Q: What does PET-OMat-S+D3(BJ) (machine-learned potential) give for a neutral N vacancy (site 3 of 4) in monoclinic Ge3Sn3N8 (space group #5) (28-atom cell, from the pure elements)?
A: The defect formation energy is 1.7 eV.